Simulation summary

wurtzite aluminium nitride, substitutional gold on the aluminum site (Au_Al), charge +2, spin 1, about C3v symmetry, nucleus: Al with 4 N at 1.86 to 1.89 Å, 1.89 Å from the atom with the most spin, mean of 6 alike; PBEsol on HSE06 geometries (remark: the isotropic part lacks core polarization); isotropic ²⁷Al hyperfine coupling a: -2.11 MHz; axial ²⁷Al hyperfine coupling b (A∥ = a + 2b): 0.98 MHz